Simulation summary

With r2SCAN+rVV10, we obtain for an In atom (in CH3In; bonded to C, and to Si and Ge of the surface) of reacted InMe3 (split into CH3In (on Ge and Si), CH3 (on Ge) and CH3 (on Si)) on buckled-dimer Si₀.₅Ge₀.₅(100)p(2×2) surface without adsorbates (adsorbed at an areal density of 0.82/nm²) (remark: one random arrangement of the alloy; other products may be lower) an In–C bond length of 2.17 Å, a r(In_ads–Si_surf) of 2.63 Å, a r(In_ads–Ge_surf) of 2.70 Å and a height above the topmost non-hydrogen atom of the adsorbate-free surface of 1.2 Å.
With r2SCAN+rVV10, we obtain for an In atom (in CH3In; bonded to C, and to 3 O of the surface) of the adsorbed product of the step O-H* + O-InMe2* → (O)2InMe* + CH4 (earlier: InMe3 binds at O-H and loses Me as CH4) on ZnO(0001) (wurtzite, hydroxylated, 5.6 bridging OH/nm²) (adsorbed at an areal density of 0.92/nm²) (remark: the slab has an unscreened polarization field; the product may have lower forms) an In–C bond length of 2.15 Å, a d_min(In_ads–O_surf) of 2.07 Å, a length of the longest bond from indium to surface oxygen of 2.18 Å and a height above the topmost non-hydrogen atom of the adsorbate-free surface of 1.3 Å.
Calculations on an In atom (in C2H6In; bonded to 2 C, and to 2 O of the surface) of the adsorbed product of the step O-H* + InMe3 → O-InMe2* + CH4 on α-quartz SiO2(10-10) with 7.6 vicinal silanols per nm² (coverage 0.76 per nm²) with r2SCAN+rVV10 (remark: the product may have lower forms) yield an In–C bond length of 2.14 Å, a d_min(In_ads–O_surf) of 2.14 Å, a length of the longest bond from indium to surface oxygen of 2.37 Å and a height above the topmost non-hydrogen atom of the adsorbate-free surface of 1.4 Å.